1. beryllium-doped zinc blende ZnO, 25 at.% on the cation sublattice, stress-free, Zn36Be12O48 SQS supercell, one configuration: DFT-LDA (remark: not checked against measurements) energy referenced to the wurtzite polymorph 8.2 meV per formula unit
2. gaseous HfCpMe, name: (cyclopentadienyl)(methyl)hafnium: binary-encounter-Bethe (BEB) theory on Hartree-Fock orbitals with an ωB97M-V threshold (remark: not checked against measurements; Hartree-Fock's electronic state may differ from DFT's; spin-contaminated) peak electron-impact total ionization cross section (TICS) 19.7 Å², electron energy at the peak of the ionisation cross section 66 eV
3. SiH3CH2CHCH2 adsorbed on Co/Si-terminated CoSi(100): detailed balance with unit sticking on optB88-vdW//rev-vdW-DF2 (remark: the same calculation in rev-vdW-DF2 missed its lab check on binding energies; some starts fell apart, so it may be short-lived) log₁₀ of the desorption rate coefficient in s⁻¹ at 200 °C -3.0, log₁₀ of the desorption rate coefficient in s⁻¹ at 300 °C 0.7, log₁₀ of the desorption rate coefficient in s⁻¹ at 400 °C 3.3
4. β-Si3N4(0001) with 6.0 NH2 and 6.0 NH per nm², band of the Si-N stretch of NH2 bonded to Si (mixed with the motion of the slab's own bonds; 3 modes per cell) at the reacting site before the step N-H* + Hf(NMe2)4 → N-Hf(NMe2)3* + HNMe2, 1.5 nm² cell: GGA-PBEsol mean length of the bonds involved in the stretch 1.732 angstrom
5. α-Al2O3, C_Al-C_Al complex, ground-state configuration in each charge state: HSEsol (remark: not checked against measurements) trace of the relaxation volume tensor for q = +2, E_F at the VBM 2.2 Å3, relaxation volume in charge state +2 with the Fermi level at the conduction band minimum 18.1 Å3, strain derivative of the defect formation energy, dE_f/dε, for biaxial tension in the (001) plane, q = +2, E_F at the VBM 331 meV/%, strain sensitivity of the defect formation energy under [100] uniaxial tensile stress, signed minimum over orientations (q = +2, Fermi level at VBM) 70 meV/%, strain coefficient of the formation energy (tension positive) for uniaxial loading along [100] with free lateral relaxation, most positive over orientations, charge +2, Fermi level at E_V 153 meV/%
6. rutile-type TiO2, (110) film strained 50% of the way to the lattice of SnO2, space group Ima2, the ideal rutile cell's axes a ≤ b: PBEsol on r²SCAN+rVV10 geometries (remark: this method missed its lab check) ε_∞,aa 7.16, b-axis optical permittivity 7.16, cc component of the high-frequency dielectric tensor ε_∞ 8.14
7. freestanding (110)-oriented monoclinic HfO2 (P21/c) thin film with a thickness of 8 cation layers, HCl coverage of 3 per 38 Å² on each side: r²SCAN on r²SCAN+rVV10 geometries (remark: not checked against measurements) surface energy per unit area (mean of both faces, relative to the crystal and free HCl at 0 K) -0.1 J m⁻², relative energy (references: bulk monoclinic P21/c and free HCl, 0 K) -43.0 meV per cation, energy of adsorption on the initially bare film, per HCl (negative when energetically favoured) -1.425 eV
8. bare Co(0001), bis(dimethylamino)dimethylsilane adsorbed, 0.84 nm² cell: RPBE//r²SCAN+rVV10 (remark: not checked against measurements; crowded by its periodic images) E_ads of the molecule (negative = bound) 1.05 eV
9. reduced-density amorphous InGaZnO4 (ρ = 4.75 g cm⁻³), O atom (neighbours Ga at 1.83 Å (which has 4 O), Zn at 1.98 Å (4 O), In at 2.18 Å (3 O); 3.72 Å from the defect) at an O vacancy (charge 0; the missing O was bonded to 3 In; nearest metals In at 1.9 Å, In at 2.0 Å, In at 3.0 Å, Zn at 3.3 Å and In at 3.6 Å), 1 eV broadening, energies calibrated against the measured ZnO peak: LAK with a full core hole on r²SCAN geometries (remark: not checked against measurements; a learned potential made the glass) oxygen K-edge photoabsorption cross section at peak 1 of 2 0.97 Mb, O K-edge XAS peak cross-section (peak 2 of 2) 0.49 Mb
10. CoSi2 [Fm-3m], off-center O on Co's site: PBEsol + defect scattering theory (remark: not checked against measurements) residual resistivity per atomic percent in the dilute limit 21.9 μΩ cm per at.%
11. c-Ge (Fd-3m) at a substitutional Tl doping level of 3.4×10²⁰ cm⁻³ (atomic fraction 0.781%), neutral dopants in a periodic supercell, undoped r2SCAN lattice parameters, without SOC, CBM taken at L: r²SCAN (remark: not checked against measurements) doping-induced shift of the lowest sublevel of the split valence band edge -0.523 eV, spectral weight in the lowest-energy level arising from valence band edge splitting 9 %, ΔE on doping of the 2nd-lowest split VBM level 0.103 eV, second-lowest-sublevel spectral weight of the split valence band edge E_v 90 %
12. bare Rh(111), surface Rh atom (bonded to 9 Rh, and to S of the adsorbate; 0.1 Å above the adsorbate-free surface's top heavy atom; one of 2 alike) beside reacted BuSH (split into C4H9S (on Rh) and H (on Rh)), coverage 1.01 per nm²: r²SCAN ΔSCF on r²SCAN+rVV10 geometries (remark: its lab check passed, but had no case like this; other products may be lower) BE(Rh 3d5/2) relative to the Fermi edge with single-line experimental calibration 307.03 eV, ΔE_B(Rh 3d5/2) relative to the substrate line -0.19 eV, initial-state contribution to the Rh 3d5/2 core-level shift relative to the substrate peak -0.32 eV, relaxation contribution to the Rh 3d5/2 chemical shift with respect to the substrate peak 0.13 eV